First-principles data

Task: estimate the DFT (PBEsol) result for Mo₂ZrHfN₄ (space group Cm, No. 8).
Answer: mean atomic volume 10.6 Å3/atom